Calculated properties

According to PBEsol ΔSCF on r²SCAN+rVV10 geometries, a surface Hf atom (bonded to 6 O, and to O of the adsorbate; 1.9 Å below the adsorbate-free surface's top heavy atom) beside the adsorbed product of the step O-H* + AlMe2(OiPr) → O-AlMe(OiPr)* + CH4 on HfO2(-111) (monoclinic, hydroxylated, 2.3 terminal OH + 2.3 bridging OH + 2.3 H2O per nm²) (surface coverage 0.76 nm⁻²) (remark: its lab check passed, but had no case like this; its calibration, in a metal, may not carry over; the product may have lower forms; less sure for a transition metal in a compound) has a core-level Hf 4f7/2 binding energy (from the vacuum level of the adsorbate-free surface, calibrated to one measured line) of 20.76 eV.
According to harmonic transition-state theory on optB88-vdW//rev-vdW-DF2, the reaction AlH2(CH3)* → AlH(CH3)* + H* on Al-terminated D023-ZrAl3(110) (remark: the same calculation in rev-vdW-DF2 missed its lab check on barriers) has a log10 of the forward rate constant in s⁻¹ (200 °C) of 10.2, a log10 of the forward rate constant in s⁻¹ (300 °C) of 10.9, a log10 of the forward rate constant in s⁻¹ (400 °C) of 11.3, a log10 of the backward rate constant in s⁻¹ (300 °C, per site at unit coverages) of 12.0 and a log10 of the reaction probability per collision from the gas (300 °C) of 0.0.
At the r²SCAN+rVV10 level, a 2-atom Co cluster on α-cristobalite SiO2(101) with 2.4 OSiMe3 and 2.4 OH per nm² (lowest form found, unreacted with the surface) (remark: this method missed its lab check; an atom lies within the surface; rests on an intact structure that is metastable against reacting with the surface) shows a binding energy per atom against free atoms (positive if bound) of 1.74 eV.
At the r²SCAN with half a core hole level, an O atom (neighbours Ga at 1.82 Å (which has 4 O), Zn at 1.96 Å (4 O), Zn at 1.97 Å (4 O)) in amorphous gallium zinc oxide with an atomic Ga:Zn ratio of 1:5 (pristine, quenched model 4, 1 eV broadening, energies calibrated against the measured ZnO peak) (remark: not checked against measurements; a learned potential made the glass) shows a peak cross-section of the O K-edge absorption (1st of 2 peaks) of 1.22 Mb and a peak cross-section of the O K-edge absorption (2nd of 2 peaks) of 0.53 Mb.
According to TASK on r²SCAN+rVV10 geometries, a ferroelectric Pca2_1 Hf0.5Zr0.5O2(001) film sandwiched between Mo(110) electrodes under short-circuit conditions (8 cation planes thick, ordered alloy, bcc Mo strained to fit the film, abrupt single-domain model, polarization counted from cubic fluorite, with 1/2 O removed and 1/2 F added for each outermost cation at its top interface, polarized toward the top interface) (remark: not checked against measurements) has a shift of the top interface's electron barrier from the stoichiometric interface's of 0.18 eV.
According to HSE06 (partly with r²SCAN force constants) + T-matrix and Boltzmann transport, K on the In site in zincblende indium phosphide (F-43m) (1×10²⁰ cm⁻³ defects in the -2 charge state, K displaced from the lattice site on relaxation, without phonon–carrier scattering) (remark: the same calculation in r2SCAN missed its lab check on dopants that give free carriers; the defect's scattering is probably a little low) has a reduction of the lattice thermal conductivity at 300 K of 75 % and an added thermal resistivity at 300 K of 41 m K/kW.
At the level of a mean-field microkinetic model on optB88-vdW//rev-vdW-DF2 (worse than guessing on published processes), AB-type thermal ALD of MoSi2 on silicon-terminated hexagonal MoSi2(10-11) (A = MoO2Cl2, B = SiH3CH3) (doses: 10 Pa for 2 s then 100 Pa for 10 s, with 5 s purges) (remark: this model missed its lab check; some by-products' volatility is assumed; saturation is unsure, as dense layers rebuild the surface; no growth of MoSi2, with solid C favoured; that may be false, as this functional puts deposition too far uphill) shows a net Mo growth per cycle (200 °C) of 0.00 atoms/nm², a net Si growth per cycle (200 °C) of 0.00 atoms/nm², a net Mo growth per cycle (300 °C) of 0.00 atoms/nm² and a net Si growth per cycle (300 °C) of 0.00 atoms/nm².
According to r²SCAN on r²SCAN+rVV10 geometries, an I atom (bonded to Ti, and to 3 Ir of the surface; one of 2 alike) of intact adsorbed TiI4 on (2×2)-O_fcc/Ir(111) at θ_O = 0.25 (surface coverage 0.98 nm⁻²) (remark: at best metastable, as a reacted form is lower; a bond of the surface opens) has a Bader charge of I (ground state) of -0.03 e, a Bader charge of I (with the core hole, counting its charge) of 0.14 e and an adsorbate's gain of Bader electrons with the core hole (which overstates the charge transfer) of 0.88.
At the r²SCAN+rVV10 level, a loss peak (mostly the antisymmetric C-H stretch of CH3 bonded to N) in the infrared difference spectrum (after less before, reacting groups only, field normal to the surface, 20 cm-1 line width) of the step NMe2* → NMe* + CH3* (earlier: NMe2 is adsorbed alone) on Mo(110) with no preadsorbed species (lateral cell size 1.1 nm²) (remark: such values missed their lab check in r2SCAN+rVV10; the product may have lower forms) shows a harmonic wavenumber of 3029 cm-1.
According to PBE0-D3(BJ)/SMD//B3LYP-D4, the cleavage of the Si–Si bond in the Si cluster model SiF3-Si(SiH3)3 by aqueous OH⁻ (3 additional explicit H₂O, etchant at 1 mol L⁻¹, associative reaction path) (remark: this method missed its lab check; the change with temperature is unreliable) has a log10 of the Eyring rate per bond in s⁻¹ (80 °C, 1 mol/L of etchant) of 5.6.
According to PBEsol, cleavage along the (11-20) plane of hexagonal cobalt (P63/mmc) (fracture between adjacent planes of atoms initially 1.23 Å apart) has a traction (at a rigid opening of 0.15 Å) of 20.6 GPa, a traction (at a rigid opening of 0.3 Å) of 31.8 GPa, a traction (at a rigid opening of 0.45 Å) of 36.8 GPa, a traction (at a rigid opening of 0.56 Å) of 37.7 GPa, a traction (at a rigid opening of 0.6 Å) of 37.6 GPa and a traction (at a rigid opening of 0.8 Å) of 34.4 GPa.
At the DD-RSH-CAM level, B on the S site in cubic ordered ZnSe0.25S0.75 (P-43m) (chemically ordered alloy) (remark: an unsure finite-size correction) shows a transition level above valence band (+5/+3) of 0.57 eV and a transition level below conduction band (+5/+3) of 3.14 eV.
According to r²SCAN, a C-site vacancy in 3C-silicon carbide (net spin moment: 1 μB for charge +1, 0 μB for charge 0) (remark: from an extrapolated curve; such barriers missed their lab check, and real ones can be far lower) has a classical capture barrier from the configuration-coordinate curves (hole capture at charge 0) of 0.35 eV.
At the rev-vdW-DF2 level, MoS2, 6 layers, stacking AbA BcB AbA BcB CaC AbA (stacking listed bottom to top, anions in uppercase) (remark: not checked against measurements; this method probably binds layers somewhat too strongly) shows an interlayer binding energy (per interface) of 22.66 meV/Å².
At the HSE06 level, Ag on the Ga site in luzonite Ga0.75Al0.25As (ordered structure, atoms exchanged with the bulk elements) (remark: not checked against measurements) shows a formation energy with Fermi level in mid gap of 2.33 eV, a most stable charge with Fermi level in mid gap of -2 e, a formation energy with Fermi level at valence band top (charge 0) of 2.88 eV, a formation energy with Fermi level at valence band top (charge -1) of 3.25 eV and a formation energy with Fermi level at valence band top (charge -2) of 4.00 eV.
At the rev-vdW-DF2 level, an ordered monolayer of the phosphonic acid C8H19O3P (R-PO(OH)2 → RPO3H* + H*, R = octyl, H* on a surface anion) on bare (110)-oriented RuO2 surface (remark: this kind of calculation missed its lab check; r2SCAN+rVV10's magnetism here may be an artefact; at one density or more, not every molecule is bonded to the surface; at one density or more, protons moved, so the layer isn't quite the equation's product; at one density or more, without spin, though the layer may be magnetic) shows a packing density with the lowest energy per molecule (out of 2.55, 3.4 and 5.1) of 2.55 molecules/nm².